Calculated properties

Within r2SCAN meta-GGA, the Mo6W3V2Nb(010) surface in Cmmm (9.4 Å film) is found to have a work function Φ of 4.17 eV.
the Al6IrSi2(10-10) surface in P-62m (11.5 Å film) was studied in mBEEF (remark: doubtful: it includes the strain energy of another functional's geometry), where its surface energy γ equals 0.85 J/m2.
Within DFT (PBEsol), Cu8PdNi3Si4 in Immm is found to have a mean atomic volume of 11.4 A^3/atom.
Within DFT (PBEsol), Pd6MnTa in P4/mmm is found to have a lattice parameter a of 3.890 Å and a c-axis lattice parameter of 7.760 Å.
Within DFT (PBEsol), the (110) surface of Mg2ZnS2Se in Cmc21 (18.0 Å film) is found to have an electron affinity χ of 3.59 eV.
The point defect Li_Pd in pyrite-type PdN2 in Pa-3 (1 in 16) was studied in r2SCAN meta-GGA, where its lattice parameter a equals 5.038 Å, its mean distance between the dopant and its 6 nearest neighbours equals 2.256 Å and its ΔV_atom/V_atom equals 1.361 %.
Within DFT (PBEsol), a neutral vanadium-on-gallium antisite defect in Ga2V6C in I4/mmm (36-atom cell) (remark: doubtful: the average over energy may be far from the value at the Fermi level itself, and can even change the other way) is found to have a DOS within ~0.4 eV of EF of 0.822 states/eV per atom.
Co2MoTi3SiGe2 in Pm was studied in SevenNet-0 (machine-learned potential), where its arithmetic mean of the Voigt and Reuss shear moduli equals 39.37 GPa, its Young's modulus E in the Hill approximation equals 109.2 GPa, its highest zone-center phonon frequency of the computed cell equals 350.1 cm-1, its Poisson's ratio (Voigt–Reuss–Hill average) equals 0.388, its longitudinal sound velocity vl (polycrystalline) equals 5.598 km s⁻¹ and its shear sound speed (polycrystalline) equals 2.399 km s⁻¹.
A neutral V-on-Bi antisite (site 2 of 2) in Bi4V2O11 in P-1 (34-atom cell) was studied in DFT (PBEsol) (remark: doubtful: two programs disagree under PBEsol), where its largest atomic spin magnetic moment equals 1.308 μB.
the NiLaGeN(100) surface in P4/nmm (5.7 Å film) was studied in EV93, where its work function Φ equals 2.58 eV.
Within HSE06 hybrid DFT, the point defect Bi_Si in beta-K2SO4-type Ba2SiO4 (1 in 4) is found to have a lattice parameter a of 7.511 Å, a b of 6.054 Å, a c-axis lattice parameter of 10.45 Å, a mean distance between the dopant and its 4 nearest neighbours of 2.075 Å and a ΔV_atom/V_atom of 5.835 %.
K2UO4 in Cmmm was studied in HSEsol, where its theoretical widest band gap in the vicinity of the Fermi level equals 4.013 eV and its theoretical ε(lowest unoccupied) − ε(highest occupied) equals 4.013 eV.
The (0001) surface of EuCd2Sb2 in P-3m1 (22.3 Å film) was studied in PET-OMat-S (machine-learned potential), where its surface energy γ equals 0.31 J/m2.
MoZr3C2N2 in Cm was studied in HSE06 hybrid DFT (remark: doubtful: it includes the strain energy of another functional's geometry), where its formation energy from the elements equals -1.12 eV/atom.
Within SCAN, SnHfS3Se in Imm2 is found to have a theoretical widest band gap in the vicinity of the Fermi level of 0.468 eV and a theoretical ε(lowest unoccupied) − ε(highest occupied) of 0.468 eV.
the ScYO3(10-11) surface in R-3 (4.5 Å film) was studied in r²SCAN+D3(BJ)-ATM, where its valence band maximum below the vacuum level equals 4.07 eV.
The point defect Pd_Si in Ti3SiO8 in P2/m (1 in 4) was studied in r2SCAN meta-GGA, where its ΔE_sub equals 6.57 eV.
Within MS0, Ag4Au4Pd in I4/mmm is found to have a DOS within ~0.2 eV of EF of 0.249 states/eV per atom.
Within SG4, the neutral point defect In_Sc (site 2 of 2) in GaIn3Sc2N6 in Pm (24-atom cell, from the pure elements) is found to have a defect formation enthalpy ΔHf of 4.20 eV.
A (10-10) film of Y3PtIn3Sn2 (about 13 Å thick (on the ordered crystal's own axes)) was studied in HSE12s+SOC, where its work function Φ equals 3.56 eV.
the BiCa2As(110) surface in P4/mmm (12.5 Å film) was studied in r²SCAN+SOC, where its surface energy γ equals 0.49 J/m2.
Within HSE06 hybrid DFT, Al substituting for Ni in MnNiN2 in I-42d (1 in 8) (remark: doubtful: the cells may differ in a second way, such as a distortion that only some of them made, so their differences needn't come from the stated change) is found to have a DOS within ~0.4 eV of EF of 0.421 states/eV per atom.
A 2D form of SbSeCl in C2/m (2 layers) was studied in r²SCAN+D3(BJ)-ATM, where its electron affinity χ equals 4.81 eV.
AlMn2O6 in P-31m was studied in PBEsol+DMFT, where its max. long-lived d moment (PM state) equals 2.498 μB and its largest instantaneous d-electron local moment equals 2.842 μB.
A film, in (110) orientation, of Au3Hf2 (about 7 Å thick, with Cu for the outermost Au) was studied in r2SCAN meta-GGA (remark: doubtful), where its work function Φ equals 4.14 eV.
The neutral point defect V_Y in Sc4Y2Ge3O2 in I4/mmm (33-atom cell) was studied in DFT-LDA, where its DOS within ~0.4 eV of EF equals 0.428 states/eV per atom.
Within HSE06 hybrid DFT, the (100) surface of Ti2NbVO8 in Imm2 (9.8 Å film) (remark: doubtful: it includes the strain energy of another functional's geometry) is found to have a surface energy γ of 1.11 J/m2.
Within DFT (PBEsol), the point defect Nb_Mn in CuAu-I-type MnPt (1 in 16) is found to have a mean distance between the dopant and its 12 nearest neighbours of 2.728 Å and a ΔV_atom/V_atom of 0.811 %.
V3Ta3Si2 in R32 was studied in DFT (PBEsol), where its DOS within ~0.4 eV of EF equals 1.135 states/eV per atom, its arithmetic mean of the Voigt and Reuss shear moduli equals 74.09 GPa, its Young's modulus E in the Hill approximation equals 198.4 GPa, its highest zone-center phonon frequency of the computed cell equals 301.1 cm-1, its V3Si–Ta3Si mixing energy (Pm-3n endmembers as reference) equals 32.49 meV per atom and its Poisson's ratio (Voigt–Reuss–Hill average) equals 0.339.
Within r2SCAN meta-GGA, Ga4AlBN4BiSb in Cm (remark: doubtful: the cell and its end members may not have kept one structure) is found to have a Ga4AlBN4Sb2–Ga4AlBN4Bi2 mixing energy (Cm endmembers as reference) of 27.78 meV per atom.
The (010) surface of Sr4RhAg in C2/c (14.4 Å film) was studied in r2SCAN meta-GGA, where its average nearest-neighbor distance equals 3.141 Å, its separation of the film's two opposite outermost atomic planes equals 12.22 Å and its minimum interatomic distance equals 3.035 Å.
Ga3AlIrCo3 in Pmmm was studied in DFT (PBEsol), where its longitudinal sound velocity vl (polycrystalline) equals 5.600 km s⁻¹, its shear sound speed (polycrystalline) equals 2.887 km s⁻¹ and its Debye temperature derived from elastic moduli equals 419.5 K.